DFT results

Calculations on Os replacing Zn (Os<sub>Zn</sub>) in wurtzite ZnO (defect charge of +2) with r2SCAN meta-GGA yield a q<sub>Bader</sub>(Zn) for one atom 5.3 Å from the defect center of 1.23 e.